DFT results

Q: What does DFT (PBEsol) give for tetragonal LaOsGe₃ (space group I4mm)?
A: The net magnetization is 0.0 μB per atom.

Task: estimate the r²SCAN+U+rVV10 result for orthorhombic Cu₃SiO₄ (space group Cccm).
Answer: net magnetization 0.0 μB per atom

Q: What does r²SCAN+rVV10 give for rhombohedral Li₅Ca₂Zn₁₂ (space group R3̄m)?
A: The net magnetization is 0.0 μB per atom.

Q: What does r²SCAN+rVV10 give for triclinic BaNpO₄(OH)·H₂O (space group P1̄)?
A: The net magnetization is 0.0 μB per atom.

Q: What does r²SCAN+rVV10 give for orthorhombic ordered Mg₀.₅Hg₀.₅F₂ (space group Cmc2₁)?
A: The net magnetization is 0.0 μB per atom.

Task: estimate the r²SCAN+rVV10 result for monoclinic Ag₈In₇TcTe₈Se₈ (space group C2).
Answer: net magnetization 0.0 μB per atom

Q: What does r²SCAN+rVV10 give for CaEuN2 (space group C2/m)?
A: The net magnetization is 1.6 μB per atom.

Q: What does r²SCAN+U+rVV10 give for trigonal ZnMn₂O₆ (space group P3̄1m)?
A: The net magnetization is 0.4 μB per atom.

Task: estimate the r2SCAN meta-GGA result for La6PtAg5 (space group Cmmm).
Answer: net magnetization 0.0 μB per atom

Task: estimate the r2SCAN meta-GGA result for YIrGa (space group Pnma).
Answer: net magnetization 0.0 μB per atom

Q: What does HSE06 hybrid DFT give for tetragonal Ba₂₄Sn₇O₃₆(CO₄) (space group I4̄m2)?
A: The net magnetization is 0.0 μB per atom.

Q: What does DFT (PBEsol) give for monoclinic Ti₄Zn₂O (space group C2/m)?
A: The net magnetization is 0.0 μB per atom.

Task: estimate the r2SCAN meta-GGA result for Sr-åkermanite (Sr₂MgSi₂O₇) (space group P4̄2₁m).
Answer: net magnetization 0.0 μB per atom

Q: What does r2SCAN meta-GGA give for NbMnIr (space group Imma)?
A: The net magnetization is 0.0 μB per atom.

Task: estimate the r2SCAN meta-GGA result for orthorhombic Y₃RuGa₃ (space group Cmcm).
Answer: net magnetization 0.0 μB per atom

Task: estimate the r2SCAN meta-GGA result for orthorhombic Gd₂GeB₂O₈ (space group Pbcn) (remark: the magnetic order is undecided).
Answer: net magnetization 0.0 μB per atom

Q: What does r²SCAN+rVV10 give for trigonal Tl₆Si₂O₇ (space group P3̄)?
A: The net magnetization is 0.0 μB per atom.

Task: estimate the PBE0 result for ZnInAlO4 (space group Cmcm).
Answer: net magnetization 0.0 μB per atom

Q: What does r2SCAN meta-GGA give for cubic Rh₃BiH (space group Pm3̄m)?
A: The net magnetization is 0.0 μB per atom.

Q: What does HSE06 hybrid DFT give for tetragonal TlAg₁₆Ga₇B₈Se₃₂ (space group I4̄)?
A: The net magnetization is 0.0 μB per atom.

Task: estimate the r2SCAN meta-GGA result for orthorhombic NdNiGe (space group Pnma) (remark: 4f moments left out).
Answer: net magnetization 0.0 μB per atom

Task: estimate the r2SCAN meta-GGA result for GaAl2Te3 (space group C2/m).
Answer: net magnetization 0.0 μB per atom

Q: What does r²SCAN+rVV10 give for Pb3CdSe4 (space group R-3m)?
A: The net magnetization is 0.0 μB per atom.

Q: What does r2SCAN meta-GGA give for monoclinic ordered Zr₀.₇₅Ti₀.₂₅GeO₃ (space group Pm)?
A: The net magnetization is 0.0 μB per atom.

Task: estimate the r2SCAN meta-GGA result for tetragonal YTi₄N₄ (space group I4/m).
Answer: net magnetization 0.0 μB per atom

Q: What does r²SCAN+rVV10 give for orthorhombic ordered Ga₀.₅Al₀.₅PS₄ (space group P222)?
A: The net magnetization is 0.0 μB per atom.

Q: What does r²SCAN+rVV10 give for Y2Cu2Ge3 (space group Cmcm)?
A: The net magnetization is 0.0 μB per atom.

Q: What does r2SCAN meta-GGA give for Dy4GeSe3 (space group I4/mmm) (remark: 4f moments left out)?
A: The net magnetization is 0.0 μB per atom.

Q: What does rev-vdW-DF2 give for monoclinic NbTe₃ (space group P2₁/m)?
A: The net magnetization is 0.0 μB per atom.

Task: estimate the r2SCAN meta-GGA result for L12 La₃In (remark: the magnetic order is undecided).
Answer: net magnetization 0.2 μB per atom

Q: What does r2SCAN meta-GGA give for monoclinic Hg₂As₃Br (space group C2/c)?
A: The net magnetization is 0.0 μB per atom.

Task: estimate the HSE06 hybrid DFT result for rhombohedral Mg₈CrIr₇F₄₈ (space group R3̄) (remark: the magnetic order is undecided).
Answer: net magnetization 0.1 μB per atom